DFT results

cyclo[C(CH2CH3)CHCH(O)CHCH] adsorbed on Ru(10-11)
functional: rev-vdW-DF2
shortest C–Ru bond length between adsorbate and surface: 2.13 Å
shortest O–Ru bond length between adsorbate and surface: 2.08 Å
longest C-C bond length in the adsorbate: 1.53 Å
C–O bond length in the adsorbate: 1.45 Å